First-principles data

HfZr₂SiO₈ (I4̄, No. 82), neutral O vacancy (VO) (4-fold site), 24-site supercell by DFT (LDA) => theoretical widest gap near the Fermi level 2.009 eV, theoretical gap between filled and empty levels 2.009 eV
Pt₃Ag₂ (C2/m, No. 12) by DFT (r2SCAN) => volume 16.0 Å³ per atom
Sn3S5Se (P3m1), P substituting for S (site 1 of 5), 1 in 20 by PBE+D3(BJ) => substitution energy 2.02 eV
SrHfSb₄ (Aem2, No. 39), substitutional W on the Hf site (WHf), 1 out of 4 by DFT (PBEsol) (remark: doubtful: it includes the strain energy of another functional's geometry) => substitution energy 3.27 eV
BaNCSCl (010) (P2₁/m, No. 11), 7.0 Å thin film by DFT (r2SCAN) => ionization potential 5.64 eV
CoCu (P-6m2), (11-20) surface, 5.0 Å film by DFT (PBE) => mean distance to the nearest neighbour 2.389 Å, distance between the film's outermost nuclei 3.719 Å, shortest distance between two atoms 2.337 Å
corundum-type In2O3 (R-3c), (10-11) surface, 9.2 Å film by PET-OMat-S+D3(BJ) (machine-learned potential) => surface energy 1.69 J/m²
O3-NaTiO2 (R-3m), neutral Ti-on-Na antisite, 28-atom cell by DFT (r2SCAN) (remark: doubtful) => density of states within about 0.4 eV of the Fermi level 0.301 states/eV per atom, spin polarisation near the Fermi level 77.41 %, net spin moment of the cell 4.006 μB, largest spin moment on one atom 0.956 μB
zinc-blende aluminium arsenide, neutral Al vacancy (VAl), 54-site supercell by DFT (PBE) => mean outward shift of the defect site's first shell of neighbours -0.080 Å, largest shift of a host atom 0.080 Å
ordered In₀.₅Ga₀.₂₅Al₀.₂₅Sb (010) (Cm, No. 8), 4.5 Å thin film by DFT (PBE) => mean distance to the nearest neighbour 2.702 Å, distance between the film's outermost nuclei 3.052 Å, shortest distance between two atoms 2.644 Å
zinc-blende gallium monoarsenide (110), 12.2 Å thin film by PBE0@PBE => ionization potential 5.62 eV [lab value: ionisation energy = 5.5 eV (zinc blende, single crystal, (110) face, cleaved in UHV)]
PtAl, (110)-oriented slab, ~13 Å thick, outermost Al replaced by Mn by DFT (LDA) => net moment 0.69 μB per atom
HfTi2 (C2/m) by BLYP => density of states within about 0.2 eV of the Fermi level 1.626 states/eV per atom
Sr₃ZrHf₂O₉ (Cmmm, No. 65) by RPBE => volume 14.7 Å³ per atom
WGeSi (Ibam) by DFT (PBEsol) => energy of formation -0.22 eV per atom
BiBr₃ (bismuth(III) bromide) (C2/m, No. 12), 2D sheet, 2 ML by r2SCAN+D3(BJ) => cleavage energy 0.17 J/m²
Ta₂NbSi₆ (C222, No. 21), substitutional Hf on the Nb site (HfNb), 1 out of 4 by DFT (PBEsol) (remark: doubtful: it includes the strain energy of another functional's geometry) => substitution energy 0.13 eV
AgNO₂ (silver(I) nitrite) (Imm2, No. 44), substitutional S on the N site (SN), 1 out of 8 by vdW-DF-cx (remark: doubtful: it includes the strain energy of another functional's geometry) => substitution energy -1.53 eV
RbCaF3 (Pm-3m), neutral Rb vacancy, 40-atom cell by hybrid DFT (HSE06) (remark: doubtful: the cell's symmetry or starting geometry may have kept it from a lower structure) => largest spin moment on one atom 0.057 μB
CsPbBr₂Cl (P4/mmm, No. 123) by PBE+D3(BJ) (remark: doubtful: the cell and its end members may not have kept one structure) => energy of mixing from CsPbBr3 and CsPbCl3 in the Pm-3m structure 1.989 meV/atom
CaZn₂Ge₂ (P4/nmm, No. 129) by DFT (PBEsol) => energy of formation -0.36 eV per atom
ZrSnS₄ (Imma, No. 74), neutral S vacancy (VS) (next to 1 Sn and 2 Zr), 24-atom supercell, elemental reference states by DFT (PBEsol) => defect formation energy 1.98 eV
GaAl2Sb3, (11-20) film, about 9 Å thick ({110} on the underlying cubic axes), with As for the outermost Sb by PBE+D3(BJ) => ionization potential 4.83 eV
mohite (dicopper tin trisulfide), substitutional Hg on the Cu site (HgCu) (site 2 of 2), 25% Hg-doped by DFT (PBE) => lattice constant a 6.877 Å, lattice constant b 11.92 Å, lattice constant c 6.987 Å, mean distance from the doped site to its 4 nearest neighbours 2.616 Å, change in volume per atom 9.207 %